Computed values

At the r2SCAN+rVV10 level, a free-standing (010) film of 8 cation layers cut from polar orthorhombic (Pmn21) HfO2 (indexed on a 3.4 × 5.1 × 3.8 Å cell, bare) (remark: the same calculation in HSE06 missed its lab check; it may have no barrier to the lower form; only metastable; the k-mesh can miss a band edge) shows a mean bulk-based ionization potential (IP) of the top and bottom surfaces of 8.39 eV.